At the HSE06 hybrid DFT level, europium(II) molybdate (space group I4_1/a) (remark: the magnetic order is undecided) shows a largest site-resolved magnetic moment of 6.80 μB, a saturation magnetization of 0.93 T and a ferromagnetic stabilization energy relative to the lowest competing magnetic order of 0.0 meV per magnetic atom.

At the G₀W₀@r2SCAN (with r2SCAN's spin-orbit coupling added) level, monoclinic AlNbO4 (space group C2/m) shows a calculated min. direct gap (G0W0, incl. SOC) of 6.15 eV and a calculated energy of the minimum direct gap above E_g in G₀W₀ with SO coupling of 0.21 eV.

At the r2SCAN+rVV10 level, KHf2Te6 (space group Amm2) shows an elongation ratio of the Wulff shape of 1.99, a flatness of the minimum-surface-energy crystal shape of 1.3, an area fraction of the dominant facet family in the Wulff shape of 55 %, a weighted surface energy of the Wulff shape of 0.354 J m-2, a formation energy of a 5 nm nanoparticle of -0.775 eV/atom and an equilibrium crystal shape (ECS) sphericity Ψ of 0.85.

At the r2SCAN+rVV10 level, a (211)-oriented surface of ordered CdTe0.2S0.8 (space group I-4) shows a surface energy of 0.67 J m-2.